DFT results

| compound | symmetry | system | theory | remark | result |
|---|---|---|---|---|---|
| AgCa2LiCl6 | R3, no. 146 | at 1.5 GPa | LAK | doubtful | hole mass (harmonic mean over directions) 4.019 m_e |
| YInMn2O7 | Imma | - | BLYP | doubtful: it includes the strain energy of another functional's geometry | energy of formation -2.3 eV per atom |
| Ni5Fe3 | R-3m, no. 166 | -1.6% biaxial strain in the (0001) plane | PBEsol | - | calculated band gap 0.0 eV |
| CBr4N2S3 | Pna21, no. 33 | at 3 GPa | r2SCAN+D3(BJ) | - | lowest optical phonon at the zone centre (negative if imaginary) 38.63 cm⁻¹ |